{"compound": "ScAl3", "space_group": "No. 221", "system": "L12 structure, in hydrostatic tension", "method": "DFT-r2SCAN", "remark": "past the first instability in r2SCAN", "Al–Al bond length (most elongated bond, mean linear strain ε = 12%) [angstrom]": 3.233, "Al–Al bond length (most elongated bond, mean linear strain ε = 14%) [angstrom]": 3.291, "Al–Al bond length (most elongated bond, mean linear strain ε = 16%) [angstrom]": 3.349, "Al–Al bond length (most elongated bond, mean linear strain ε = 18%) [angstrom]": 3.407, "Al–Al bond length (most elongated bond, mean linear strain ε = 20%) [angstrom]": 3.464}